Calculated properties

When an Ni atom inserted into amorphous TiSi$_{2}$O$_{6}$ (charge +3, mean over cells' lowest sites) is calculated with DFT (r2SCAN) (remark: this method missed its lab check; a learned potential made the glass; charge or spin leaves the guest in some cells; an electronic state is unsure), the shortest interatomic distance from Ni is 1.88 Å. When an excess Ni atom dissolved in P-doped SiO2 glass with P:Si of 1:8 (charge +2, mean over cells' lowest sites) is calculated with DFT (r2SCAN) (remark: this method missed its lab check; the glass is a bond-switching model), the shortest interatomic distance from Ni is 1.88 Å.